Relaxed structures from a DFT study of these cases:
- S in place of one Si atom in the top plane of the Si/Ti-terminated C54-TiSi2(131) surface; axes a < b < c
- S in place of one Si atom 0.5 Å below the Si/Ti-terminated C54-TiSi2(131) surface; axes a < b < c
- S in place of one Si atom 2.8 Å below the Si/Ti-terminated C54-TiSi2(131) surface; axes a < b < c
- S in place of one Si atom 4.6 Å below the Si/Ti-terminated C54-TiSi2(131) surface; axes a < b < c

They can include metastable forms, forms that only their symmetry keeps from distorting, and reference structures, such as a clean host or a free molecule. Many lattices were held, and may come from another functional. Learned potentials proposed many of the starting structures, and made any amorphous part.

A slab (1 S, 39 Si and 20 Ti atoms), relaxed in rev-vdW-DF2 with the first 18 atoms held:
60
Lattice="8.3057 0 0 -4.139 8.8658 0 0 0 23.3" pbc="T T F"
Si -1.577 3.965 5.5
Si 1.216 3.954 5.54
Ti 3.972 3.96 5.52
Ti -2.25 8.393 5.52
Si 0.507 8.398 5.5
Si 3.299 8.387 5.54
Si 0.493 1.588 6.075
Si 3.285 1.577 6.115
Ti 6.042 1.582 6.095
Ti -0.18 6.015 6.095
Si 2.576 6.021 6.075
Si 5.368 6.01 6.115
Ti -0.194 3.316 7.821
Si 2.562 3.321 7.801
Si 5.355 3.31 7.841
Si -0.868 7.743 7.841
Ti 1.889 7.749 7.821
Si 4.646 7.754 7.801
Si 4.606 0.959 8.321
Si -1.614 5.389 8.321
Ti 1.865 0.941 8.367
Si 7.423 0.931 8.388
Si 1.203 5.362 8.379
Ti 3.949 5.375 8.364
Si 1.179 2.659 10.134
Ti 3.943 2.672 10.108
Si 6.702 2.676 10.093
Ti -2.272 7.105 10.101
Si 0.482 7.098 10.091
Si 3.276 7.097 10.133
Si 0.477 0.302 10.69
Si 3.247 0.294 10.666
Ti 6.011 0.298 10.673
Ti -0.213 4.728 10.688
Si 2.543 4.737 10.655
Si 5.333 4.736 10.691
Ti -0.234 2.034 12.441
Si 2.543 1.999 12.396
Si 5.347 2.035 12.427
Si -0.864 6.44 12.441
Ti 1.877 6.454 12.423
Si 4.643 6.489 12.393
Si 0.497 8.547 12.824
Ti 3.923 4.092 12.937
Si 1.219 4.031 13.004
Si -1.651 4.104 12.974
Si 3.302 8.494 13.048
Ti -2.24 8.508 13.144
Si 0.453 5.755 14.599
Ti 3.9 1.317 14.65
Si 6.544 1.432 14.706
Si 1.142 1.472 14.724
Si 3.331 5.811 14.706
Ti -2.242 5.949 14.689
Ti 1.741 7.851 15.124
Ti -0.294 3.455 15.234
Si 2.577 3.5 15.248
Si 5.248 3.55 15.251
Si 4.387 7.949 15.286
S -0.8 7.959 15.428

A slab (1 S, 39 Si and 20 Ti atoms), relaxed in rev-vdW-DF2 with the first 18 atoms held:
60
Lattice="8.3057 0 0 -4.139 8.8658 0 0 0 23.3" pbc="T T F"
Si -1.577 3.965 5.5
Si 1.216 3.954 5.54
Ti 3.972 3.96 5.52
Ti -2.25 8.393 5.52
Si 0.507 8.398 5.5
Si 3.299 8.387 5.54
Si 0.493 1.588 6.075
Si 3.285 1.577 6.115
Ti 6.042 1.582 6.095
Ti -0.18 6.015 6.095
Si 2.576 6.021 6.075
Si 5.368 6.01 6.115
Ti -0.194 3.316 7.821
Si 2.562 3.321 7.801
Si 5.355 3.31 7.841
Si -0.868 7.743 7.841
Ti 1.889 7.749 7.821
Si 4.646 7.754 7.801
Si 4.61 0.957 8.325
Si -1.615 5.389 8.322
Ti 1.866 0.941 8.367
Si 7.421 0.933 8.383
Si 1.198 5.366 8.385
Ti 3.947 5.375 8.36
Si 1.184 2.658 10.136
Ti 3.953 2.671 10.108
Si 6.704 2.67 10.09
Ti -2.266 7.103 10.111
Si 0.478 7.104 10.089
Si 3.263 7.097 10.125
Si 0.467 0.289 10.676
Si 3.252 0.292 10.703
Ti 5.997 0.292 10.691
Ti -0.213 4.734 10.688
Si 2.55 4.738 10.662
Si 5.329 4.735 10.679
Ti -0.211 2.04 12.39
Si 2.538 2.034 12.382
Si 5.322 2.02 12.423
Ti 1.866 6.474 12.406
Si 4.627 6.474 12.397
Si -0.886 6.471 12.47
Si -1.628 4.077 12.976
Ti 3.931 4.099 12.968
Ti -2.297 8.533 13.01
Si 0.435 8.53 12.99
Si 1.21 4.073 13.055
Si 3.304 8.501 13.052
Si 6.655 1.473 14.559
Si 0.398 5.848 14.566
Si 1.154 1.445 14.659
Ti -2.271 5.841 14.659
Si 3.274 5.832 14.699
Ti 3.964 1.36 14.826
Ti -0.243 3.46 15.232
Si 2.525 3.535 15.228
Si 4.575 7.916 15.222
Si 5.297 3.525 15.266
Ti 1.801 7.937 15.261
S 0.197 8.84 16.645

A slab (1 S, 39 Si and 20 Ti atoms), relaxed in rev-vdW-DF2 with the first 18 atoms held:
60
Lattice="8.3057 0 0 -4.139 8.8658 0 0 0 23.3" pbc="T T F"
Si -1.577 3.965 5.5
Si 1.216 3.954 5.54
Ti 3.972 3.96 5.52
Ti -2.25 8.393 5.52
Si 0.507 8.398 5.5
Si 3.299 8.387 5.54
Si 0.493 1.588 6.075
Si 3.285 1.577 6.115
Ti 6.042 1.582 6.095
Ti -0.18 6.015 6.095
Si 2.576 6.021 6.075
Si 5.368 6.01 6.115
Ti -0.194 3.316 7.821
Si 2.562 3.321 7.801
Si 5.355 3.31 7.841
Si -0.868 7.743 7.841
Ti 1.889 7.749 7.821
Si 4.646 7.754 7.801
Si 4.61 0.954 8.318
Si -1.613 5.39 8.328
Ti 1.861 0.941 8.366
Si 7.424 0.929 8.387
Si 1.196 5.366 8.371
Ti 3.951 5.376 8.359
Si 1.179 2.67 10.127
Ti 3.954 2.669 10.096
Si 6.713 2.665 10.102
Ti -2.279 7.112 10.104
Si 0.487 7.093 10.091
Si 3.273 7.101 10.128
Si 2.555 4.743 10.646
Si 0.465 0.316 10.696
Si 3.266 0.286 10.655
Ti 6.005 0.289 10.681
Ti -0.213 4.732 10.689
Si 5.35 4.731 10.693
Si 2.591 2.049 12.277
Si 5.359 1.998 12.447
Ti 1.853 6.454 12.412
Si 4.629 6.488 12.375
Ti -0.171 1.996 12.543
Si -0.894 6.445 12.463
Ti 3.948 4.089 12.945
Si 0.442 8.511 12.936
Si -1.632 4.066 12.952
Si 1.244 4.063 12.992
Ti -2.309 8.567 13.045
Si 3.257 8.466 13.065
Ti 3.823 1.378 14.623
Si 3.313 5.843 14.637
Ti -2.317 5.813 14.677
Si 0.372 5.789 14.72
S 1.308 1.339 14.848
Si 6.483 1.39 14.778
Ti -0.175 3.3 15.138
Si 2.589 3.582 15.226
Ti 1.823 7.85 15.23
Si 5.258 3.46 15.274
Si -0.842 7.841 15.253
Si 4.484 7.83 15.357

A slab (1 S, 39 Si and 20 Ti atoms), relaxed in rev-vdW-DF2 with the first 18 atoms held:
60
Lattice="8.3057 0 0 -4.139 8.8658 0 0 0 23.3" pbc="T T F"
Si -1.577 3.965 5.5
Si 1.216 3.954 5.54
Ti 3.972 3.96 5.52
Ti -2.25 8.393 5.52
Si 0.507 8.398 5.5
Si 3.299 8.387 5.54
Si 0.493 1.588 6.075
Si 3.285 1.577 6.115
Ti 6.042 1.582 6.095
Ti -0.18 6.015 6.095
Si 2.576 6.021 6.075
Si 5.368 6.01 6.115
Ti -0.194 3.316 7.821
Si 2.562 3.321 7.801
Si 5.355 3.31 7.841
Si -0.868 7.743 7.841
Ti 1.889 7.749 7.821
Si 4.646 7.754 7.801
Si 4.609 0.959 8.333
Si -1.615 5.392 8.31
Ti 1.869 0.94 8.36
Si 7.422 0.934 8.376
Si 1.202 5.362 8.387
Ti 3.948 5.374 8.365
Si 1.198 2.658 10.133
Ti 3.938 2.67 10.129
Si 6.702 2.66 10.079
Ti -2.266 7.103 10.107
Si 0.491 7.104 10.1
Si 3.274 7.099 10.136
Si 0.474 0.301 10.655
Si 3.258 0.294 10.708
Ti 6.019 0.294 10.707
Ti -0.211 4.718 10.665
Si 5.347 4.723 10.658
Si 2.551 4.753 10.669
Ti -0.247 2.034 12.373
Si 2.493 2.035 12.433
Si -0.852 6.444 12.442
Si 4.675 6.453 12.353
Si 5.344 2.015 12.453
Ti 1.897 6.481 12.473
Si -1.631 4.075 12.923
Si 1.141 4.066 12.961
Ti 3.934 4.093 13.005
Ti -2.264 8.512 12.973
Si 0.447 8.537 12.973
Si 3.385 8.513 13.092
Ti 3.828 1.446 14.709
Si 6.679 1.379 14.692
Ti -2.248 5.783 14.653
Si 0.377 5.858 14.719
Si 3.452 5.988 14.681
Si 2.407 3.855 15.055
Ti -0.175 3.383 15.206
Si 5.439 3.432 15.216
Ti 1.838 7.9 15.231
Si -0.973 7.929 15.28
Si -3.602 7.966 15.271
S 1.795 2.093 16.131

A slab (1 S, 39 Si and 20 Ti atoms), relaxed in rev-vdW-DF2 with the first 18 atoms held:
60
Lattice="8.3057 0 0 -4.139 8.8658 0 0 0 23.3" pbc="T T F"
Si -1.577 3.965 5.5
Si 1.216 3.954 5.54
Ti 3.972 3.96 5.52
Ti -2.25 8.393 5.52
Si 0.507 8.398 5.5
Si 3.299 8.387 5.54
Si 0.493 1.588 6.075
Si 3.285 1.577 6.115
Ti 6.042 1.582 6.095
Ti -0.18 6.015 6.095
Si 2.576 6.021 6.075
Si 5.368 6.01 6.115
Ti -0.194 3.316 7.821
Si 2.562 3.321 7.801
Si 5.355 3.31 7.841
Si -0.868 7.743 7.841
Ti 1.889 7.749 7.821
Si 4.646 7.754 7.801
Si 4.607 0.958 8.328
Si -1.611 5.392 8.319
Ti 1.865 0.941 8.352
Si 7.422 0.933 8.376
Si 1.198 5.365 8.391
Ti 3.948 5.373 8.367
Si 1.198 2.663 10.129
Ti 3.945 2.676 10.118
Si 6.71 2.67 10.074
Ti -2.27 7.105 10.109
Si 0.484 7.101 10.107
Si 3.272 7.091 10.133
Si 0.468 0.304 10.653
Si 3.245 0.307 10.697
Ti 6.023 0.289 10.683
Ti -0.202 4.714 10.687
Si 2.551 4.738 10.683
Si 5.34 4.729 10.673
Ti -0.239 2.042 12.385
Si 5.288 2.03 12.369
Si 4.65 6.459 12.375
Si 2.483 2.048 12.478
Si -0.869 6.425 12.466
Ti 1.876 6.468 12.464
Ti -2.275 8.515 12.946
Si 0.421 8.508 12.907
Si -1.633 4.067 12.956
Si 1.175 4.067 13.035
Ti 3.939 4.109 13.002
Si 3.341 8.501 13.049
Si 6.545 1.438 14.52
Ti 3.896 1.366 14.652
Ti -2.288 5.753 14.684
Si 0.344 5.818 14.759
Si 3.291 5.849 14.777
Si -3.55 7.96 15.125
Ti -0.196 3.331 15.196
Si 2.509 3.522 15.165
Ti 1.784 7.931 15.185
Si -1.005 7.913 15.274
Si 5.286 3.436 15.353
S 7.665 0.464 16.404

A slab (1 S, 39 Si and 20 Ti atoms), relaxed in rev-vdW-DF2 with the first 18 atoms held:
60
Lattice="8.3057 0 0 -4.139 8.8658 0 0 0 23.3" pbc="T T F"
Si -1.577 3.965 5.5
Si 1.216 3.954 5.54
Ti 3.972 3.96 5.52
Ti -2.25 8.393 5.52
Si 0.507 8.398 5.5
Si 3.299 8.387 5.54
Si 0.493 1.588 6.075
Si 3.285 1.577 6.115
Ti 6.042 1.582 6.095
Ti -0.18 6.015 6.095
Si 2.576 6.021 6.075
Si 5.368 6.01 6.115
Ti -0.194 3.316 7.821
Si 2.562 3.321 7.801
Si 5.355 3.31 7.841
Si -0.868 7.743 7.841
Ti 1.889 7.749 7.821
Si 4.646 7.754 7.801
Si 4.603 0.96 8.324
Si -1.613 5.392 8.317
Ti 1.862 0.938 8.362
Si 7.431 0.92 8.359
Si 1.205 5.362 8.384
Ti 3.948 5.377 8.367
Si 6.752 2.687 10.005
Si 1.196 2.656 10.123
Ti -2.276 7.104 10.1
Si 0.493 7.104 10.09
Si 3.257 7.104 10.143
Ti 3.994 2.648 10.161
Si 0.45 0.302 10.672
Si 3.237 0.278 10.678
Ti 5.992 0.346 10.736
Ti -0.196 4.717 10.69
Si 2.562 4.719 10.659
Si 5.36 4.74 10.676
Si 2.439 2.028 12.352
Si -0.916 6.423 12.417
Ti 1.887 6.427 12.437
Si 4.618 6.443 12.377
Ti -0.259 2.01 12.453
S 5.361 1.996 12.464
Ti 3.967 4.011 12.938
Si -1.571 4.116 12.957
Si 0.408 8.374 12.96
Ti -2.29 8.512 12.957
Si 1.217 4.047 13.072
Si 3.316 8.455 13.098
Ti 3.979 1.387 14.514
Si 1.268 1.387 14.738
Ti -2.281 5.798 14.665
Si 3.333 5.781 14.716
Si 0.351 5.851 14.691
Si 6.625 1.399 14.89
Ti -0.25 3.42 15.224
Ti 1.809 7.85 15.206
Si 2.587 3.434 15.264
Si 5.274 3.473 15.318
Si -3.679 7.911 15.252
Si -0.984 7.963 15.266

A slab (1 S, 39 Si and 20 Ti atoms), relaxed in rev-vdW-DF2 with the first 18 atoms held:
60
Lattice="8.3057 0 0 -4.139 8.8658 0 0 0 23.3" pbc="T T F"
Si -1.577 3.965 5.5
Si 1.216 3.954 5.54
Ti 3.972 3.96 5.52
Ti -2.25 8.393 5.52
Si 0.507 8.398 5.5
Si 3.299 8.387 5.54
Si 0.493 1.588 6.075
Si 3.285 1.577 6.115
Ti 6.042 1.582 6.095
Ti -0.18 6.015 6.095
Si 2.576 6.021 6.075
Si 5.368 6.01 6.115
Ti -0.194 3.316 7.821
Si 2.562 3.321 7.801
Si 5.355 3.31 7.841
Si -0.868 7.743 7.841
Ti 1.889 7.749 7.821
Si 4.646 7.754 7.801
Si -1.588 5.407 8.236
Si 7.437 0.909 8.34
Si 4.6 0.964 8.334
Ti 1.865 0.941 8.365
Si 1.209 5.362 8.368
Ti 3.978 5.363 8.446
Si 6.784 2.577 10.047
Si 1.187 2.664 10.138
Ti 3.979 2.748 10.131
Ti -2.29 7.042 10.12
Si 0.474 7.092 10.098
Si 3.241 7.122 10.148
Si 0.465 0.301 10.67
Si 3.251 0.308 10.683
Ti 5.994 0.293 10.689
Ti -0.288 4.723 10.673
S 5.345 4.739 10.724
Si 2.429 4.763 10.663
Ti -0.204 2.039 12.443
Si 2.551 2.065 12.396
Si 5.355 2 12.492
Si -0.855 6.447 12.496
Ti 1.88 6.47 12.475
Si 4.561 6.566 12.507
Ti 3.953 4.134 12.886
Si 0.435 8.519 12.939
Si -1.608 4.059 12.998
Ti -2.291 8.557 12.957
Si 1.203 4.071 13.068
Si 3.241 8.553 13.067
Ti -2.284 5.818 14.646
Si 1.224 1.39 14.746
Ti 3.939 1.387 14.662
Si 6.568 1.451 14.71
Si 0.353 5.861 14.689
Si 3.329 5.788 14.803
Si 2.53 3.48 15.238
Ti 1.803 7.871 15.227
Si 4.6 7.902 15.233
Ti -0.266 3.436 15.253
Si 5.183 3.545 15.28
Si -0.997 7.954 15.276
